Calculated properties

formula & space group & case & method & result \\
\hline
orthorhombic CoLaGe$_2$ & Cmcm & - & r2SCAN meta-GGA & shear modulus of elasticity 54 GPa; Young's modulus 136 GPa \\
Fe2Co & P-3m1 & (11-21) surface & r2SCAN meta-GGA & surface formation energy 2.89 J/m^2 \\
(010) monoclinic SnZnSbP surface & Cc & - & r2SCAN+rVV10 & surface formation energy 0.75 J/m^2 \\
hexagonal Pt$_3$Th & P6$_3$/mmc & - & r2SCAN meta-GGA & bulk elastic modulus 189 GPa \\
Ba6Mo5O20(AsO4) & P-1 & - & r2SCAN+U & bulk elastic modulus 63 GPa \\
WCo2Ru & Cmcm & - & r2SCAN meta-GGA & bulk elastic modulus 250 GPa \\
(100) cubic BiTlCs$_2$O$_3$ surface & P2$_1$3 & - & r2SCAN meta-GGA & surface formation energy 0.31 J/m^2 \\
(111) cubic Zn$_2$Ni$_{20}$MoB$_6$ surface & F$\bar{4}$3m & - & RPBE & H adsorption energy (RPBE) -0.51 eV; RPBE E$_{ad}$(OH) -0.34 eV; difference in adsorption energy (H minus OH) calculated with the RPBE functional -0.17 eV \\